Computed values

We ran DD-r²SCANH with spin-orbit coupling on rock-salt barium selenide (Fm-3m) and found that its E<sub>g</sub>^dir − E<sub>g</sub> (DD-r2SCANH) is 0.21 eV.
When CsMoO<sub>4</sub>H (P2<sub>1</sub>/c) is calculated with DD-r²SCANH with spin-orbit coupling, the E<sub>g</sub>^dir − E<sub>g</sub> (DD-r2SCANH) is 0.00 eV.
We ran DD-r²SCANH on alpha-sodium aluminate (R-3m) and found that its E<sub>g</sub>^dir − E<sub>g</sub> (DD-r2SCANH) is 0.00 eV.
We ran DD-r²SCANH with spin-orbit coupling on PbFCl-type lanthanum fluorosulfide and found that its E<sub>g</sub>^dir − E<sub>g</sub> (DD-r2SCANH) is 0.00 eV.
When TlCdCl3 (Pnma) is calculated with DD-r²SCANH with spin-orbit coupling, the E<sub>g</sub>^dir − E<sub>g</sub> (DD-r2SCANH) is 0.40 eV.
We ran DD-r²SCANH on h-magnesium oxide and found that its E<sub>g</sub>^dir − E<sub>g</sub> (DD-r2SCANH) is 0.00 eV.
When Ca<sub>2</sub>Li<sub>2</sub>O<sub>3</sub> (Immm) is calculated with DD-r²SCANH, the E<sub>g</sub>^dir − E<sub>g</sub> (DD-r2SCANH) is 0.00 eV.
We ran DD-r²SCANH with spin-orbit coupling on sodium tetrafluoroantimonate (P2<sub>1</sub>/c) and found that its E<sub>g</sub>^dir − E<sub>g</sub> (DD-r2SCANH) is 0.17 eV.
We ran DD-r²SCANH with spin-orbit coupling on thallium tantalum selenide (I-43m) and found that its E<sub>g</sub>^dir − E<sub>g</sub> (DD-r2SCANH) is 0.11 eV.
We ran DD-r²SCANH with spin-orbit coupling on W<sub>2</sub>BeS<sub>7</sub> (C2) and found that its E<sub>g</sub>^dir − E<sub>g</sub> (DD-r2SCANH) is 0.17 eV.
We ran DD-r²SCANH with spin-orbit coupling on HgCuIO<sub>6</sub> (C2/m) and found that its E<sub>g</sub>^dir − E<sub>g</sub> (DD-r2SCANH) is 0.21 eV.
When K2BiF5 (Cmcm) is calculated with DD-r²SCANH with spin-orbit coupling, the E<sub>g</sub>^dir − E<sub>g</sub> (DD-r2SCANH) is 0.04 eV.
When KVO<sub>5</sub>Te (Pna2<sub>1</sub>) is calculated with DD-r²SCANH with spin-orbit coupling, the E<sub>g</sub>^dir − E<sub>g</sub> (DD-r2SCANH) is 0.05 eV.
When yttrium oxysulfate (C2/c) is calculated with DD-r²SCANH with spin-orbit coupling, the E<sub>g</sub>^dir − E<sub>g</sub> (DD-r2SCANH) is 0.06 eV.
We ran DD-r²SCANH on AlMg<sub>2</sub>LiO<sub>4</sub> (Cmmm) and found that its E<sub>g</sub>^dir − E<sub>g</sub> (DD-r2SCANH) is 0.00 eV.
We ran DD-r²SCANH with spin-orbit coupling on RbMgCl3 (Pm-3m) and found that its E<sub>g</sub>^dir − E<sub>g</sub> (DD-r2SCANH) is 0.38 eV.